{"formula": "RbK2GdTa2O8", "sg": "No. 164", "xc": "r2SCAN shifted to the HSE06 gap", "direct absorption onset at α = 1 μm⁻¹ [eV]": 6.07, "calculated absorption threshold measured from the band-gap energy [eV]": 0.26, "direct absorption onset at α = 10 μm⁻¹ [eV]": 6.48, "direct-transition absorption coefficient α(589 nm) [per μm]": 0.00, "ideal solar cell efficiency η (thickness L = 0.5 μm, direct absorption) [%]": 0.0}
{"formula": "TlTeF5", "sg": "No. 62", "xc": "r2SCAN+rVV10 shifted to the HSE06 gap", "direct absorption onset at α = 1 μm⁻¹ [eV]": 6.14, "calculated absorption threshold measured from the band-gap energy [eV]": 0.36, "direct absorption onset at α = 10 μm⁻¹ [eV]": 6.33, "direct-transition absorption coefficient α(589 nm) [per μm]": 0.00, "ideal solar cell efficiency η (thickness L = 0.5 μm, direct absorption) [%]": 0.0}